First-principles data

vapor-phase elimination of atomic I from SiHClI₂ to give SiHClI by B2GP-PLYP-D3(BJ)//ωB97X-D3(BJ) (remark: not checked against measurements) → dissociation energy at 0 K 3.03 eV